Task: estimate the HSE06 hybrid DFT result for Na substituting for Cd in CdO in Fm-3m (12.5% Na).
Answer: D(E) averaged from about 0.4 eV below to about 0.4 eV above EF 0.434 states/eV per atom